First-principles data

Mn5Si3-type Zr$_{5}$Si$_{3}$ was studied in HISS, where its DOS near E$_{F}$ (about ±0.4 eV) equals 0.355 states/eV per atom.

Zr$_{2}$Fe$_{3}$Ni (space group P6$_{3}$/mmc) was studied in GGA-PBEsol (remark: doubtful), where its DOS near E$_{F}$ (about ±0.4 eV) equals 1.050 states/eV per atom and its largest single-site spin moment (m$_{max}$) equals 1.417 μ_B.

A neutral Sn monovacancy (VSn) in Hf$_{6}$RhSn$_{2}$ (space group P$\bar{6}$2m) (supercell size: 27 atoms) was studied in BLYP, where its DOS near E$_{F}$ (about ±0.4 eV) equals 0.933 states/eV per atom.

An Al-for-Ni substitution (AlNi) (site 2 of 5) in Mn$_{2}$CoPtNi$_{8}$ (space group P2/m) (6.25% Al substitution) was studied in HISS (remark: doubtful: the cell isn't fully relaxed), where its DOS near E$_{F}$ (about ±0.4 eV) equals 0.230 states/eV per atom, its spin polarization around the Fermi energy equals -12.36 %, its net spin magnetisation per cell equals 35.44 μ_B and its largest single-site spin moment (m$_{max}$) equals 4.287 μ_B.

Within HSE, a Zr-for-Nb substitution (ZrNb) (site 3 of 4) in Nb$_{4}$IrPd$_{3}$Si$_{4}$ (space group Pm) (1 out of 8) is found to have a DOS near E$_{F}$ (about ±0.4 eV) of 0.379 states/eV per atom.

Within HISS, a neutral Sc monovacancy (VSc) in Sc$_{2}$ZrO (space group Cmmm) (supercell size: 36 atoms) is found to have a DOS near E$_{F}$ (about ±0.4 eV) of 0.617 states/eV per atom.

A neutral Au monovacancy (VAu) in A15 Nb$_{3}$Au (supercell size: 32 atoms) was studied in GGA-PBEsol (remark: doubtful: the average over energy may be far from the value at the Fermi level itself, and can even change the other way), where its DOS near E$_{F}$ (about ±0.4 eV) equals 1.161 states/eV per atom.

TiCoRh (space group P2/c) was studied in r²SCAN (remark: doubtful: it relaxed to a cell whose proportions differ from the given one's by over 8%), where its DOS near E$_{F}$ (about ±0.4 eV) equals 0.684 states/eV per atom, its spin polarization around the Fermi energy equals -23.38 % and its largest single-site spin moment (m$_{max}$) equals 1.808 μ_B.